Computed values

## CuAg<sub>6</sub>Au<sub>12</sub> (R-3)
r2SCAN results
number of electrons in occupied 3d states per Cu atom: 9.8
Cu 3d-band center vs. E<sub>F</sub> (occupied states): -2.29 eV
number of electrons in occupied 4d states per Ag atom: 9.9
Ag 4d-band center vs. E<sub>F</sub> (occupied states): -4.68 eV
number of electrons in occupied 5d states per Au atom: 9.8
Au 5d-band center vs. E<sub>F</sub> (occupied states): -4.35 eV